compound  symmetry  theory  remark  enthalpy of mixing ΔH_mix from the P-6m2 end members NbN and NbC [meV/atom]
Nb2CN  Imm2  optB86b-vdW  doubtful: it includes the strain energy of another functional's geometry  -32.32
Nb4CN3  Fmm2  optB86b-vdW  doubtful: it includes the strain energy of another functional's geometry  -29.48